Calculations on orthorhombic BiMoN<sub>3</sub> in No. 63 with DFT-PBEsol (remark: doubtful: two programs disagree under PBEsol) yield a formation energy of 0.14 eV/atom.

Calculations on MgGaScSe2Te2 in C2 with vdW-DF yield a formation energy of -0.97 eV/atom.